{"formula": "barium hexafluorotitanate", "sg": "R-3m", "case": "Ta at the Ti position", "xc": "HSE06 hybrid DFT", "remark": "further charges may be stable", "ε(0/+1) − E_v [eV]": 6.05, "E_c − ε(0/+1) [eV]": 0.66}
{"formula": "Cs3Tb2DyS6", "sg": "C2/m", "case": "F at the S position, 4i site, fractional coordinates 0.23, 0, 0.68, growth regime where this defect forms most readily", "xc": "r2SCAN+rVV10 with HSE06 band edges", "formation energy for E_F in the middle of the band gap [eV]": -0.45}
{"formula": "BaAl2Te4", "sg": "P4/nbm", "case": "La at the Ba position, under the most favorable growth conditions for the defect", "xc": "r2SCAN+rVV10 with HSE06 band edges", "remark": "further charges may be stable", "formation energy for E_F in the middle of the band gap [eV]": -0.20}
{"formula": "Sr3Zn3In", "sg": "Cmcm", "case": "(001) facet, terminated by half a layer of SrZn over Sr", "xc": "r2SCAN meta-GGA", "direction-averaged surface stress (tensile positive) [N/m]": 0.0}